DFT results

HSE06-D3(BJ)//r²SCAN+rVV10 with a ωB97M-V cluster correction gives the etch step (*O)3Si(CH3) + HF(g) → (*O)2SiF(CH3) + *OH (HF breaking the Si-O back bond) on α-cristobalite SiO2(101) with 4.9 single silanols per nm² (1.63 nm² cell) (remark: r2SCAN+rVV10 missed its lab check on barriers) an E_act (adsorbed reactants → TS) of 1.62 eV, a ΔE_TS vs. isolated reactants of 1.03 eV and a reverse barrier of 0.46 eV.

HSE06-D3(BJ)//r²SCAN+rVV10 predicts that the etch step (*Si)2(*SiH)SnF + HF(g) + H2O(g) → (*Si)2SnF2 + *SiH2 + H2O(g) (HF breaking the Sn-Si dimer bond, with H2O as the proton's relay; Sn in place of the reacting Si atom) on Si(100)-(2×1):H with one H per dimer atom (1.18 nm² cell) (remark: r2SCAN+rVV10 missed its lab check on barriers) has an E_act (adsorbed reactants → TS) of 1.46 eV, a ΔE_TS vs. isolated reactants of 0.47 eV and an E_a,rev (from adsorbed products) of 1.20 eV.

HSE06-D3(BJ)//r²SCAN+rVV10 predicts that the reaction PH3(g) + H* → PH2* + H2(g) (exchange with a surface group; the two bonds swap partners) at a surface Ge atom next to Si on H-terminated Si(001)-(2×1) (2.36 nm² cell) (remark: not checked against measurements) has a barrier height referenced to the adsorbed state of 2.21 eV, an energy of the transition state above the separated reactants of 1.90 eV, an E_a,rev (from adsorbed products) of 2.33 eV and a ΔE‡_overall, largest rise from any state to a subsequent one, desorption step included of 2.21 eV.

RPBE//r²SCAN+rVV10 gives the etch step (*N)2(*NH)Si(NH2) + HF(g) → (*N)2(*NH)SiF + NH3(g) (HF replacing NH2, with a neighbouring group of the surface as the proton's relay) on beta-Si3N4 (0001) surface bearing 6.0 NH2 and 6.0 NH per nm² (1.50 nm² cell) (remark: r2SCAN+rVV10 missed its lab check on barriers; a higher saddle may lie on the way; the saddle covers only a later part of the step) an E(TS) − E(adsorbed state) of 1.77 eV and a ΔE_TS (relative to the separated reactants) of 1.27 eV.